First-principles data

formula	symmetry	system	theory	result
SrCuMnGe2	I-4m2	-	GGA-PBEsol	density of states within about 0.2 eV of the Fermi level 0.521 states/eV per atom; spin polarisation near the Fermi level -3.96 %; shear modulus (Hill average) 46.83 GPa; Young's modulus (Hill average) 116.2 GPa; elastic constant C11 145.5 GPa; elastic constant C12 24.42 GPa
PdAu	Pm-3m	-	HSE12s	density of states within about 0.2 eV of the Fermi level 0.371 states/eV per atom; mean Fermi velocity 7.073 10⁵ m/s
Ta2MoSe4Te2	P3m1	-	r²SCAN+rVV10	density of states within about 0.2 eV of the Fermi level 0.646 states/eV per atom
Mn2Pd3Ni	C2/m	-2.4% uniaxial strain parallel to [010]	r²SCAN+SOC	density of states within about 0.2 eV of the Fermi level 0.567 states/eV per atom; largest spin moment on one atom 4.072 μB; largest orbital moment on one atom, in size 0.065 μB